crystal	space group	functional	remark	net spin moment [μB/atom]
Ru5Mn3	I4/mmm, #139	GGA-PBEsol	not the ground state	0.35